First-principles data

| compound | space group | case | method | remark | result |
|---|---|---|---|---|---|
| Ba2VO4 | P21/c | substitutional chlorine impurity at the oxygen site (site 3 of 4), site fraction 1/16 | hybrid DFT (HSE06) | doubtful | computed widest band gap in the vicinity of the Fermi level 2.521 eV |
| YScTa2Ir4SbP3 | Pm | - | hybrid DFT (HSE06) | - | ΔH_mix relative to YScTa2Ir4Sb4 (Pm) and YScTa2Ir4P4 (Pm) 24.83 meV atom⁻¹ |